Calculated properties

MgZnSSe (space group Pmm2), -1% biaxial strain in the (001) plane; CHGNet 0.3.0 (machine-learned potential); cell volume per atom: 23.3 A^3/atom
Cd2 Hg1 S1 Se2 (space group P1, #1); DFT (r2SCAN); cell volume per atom: 27.9 A^3/atom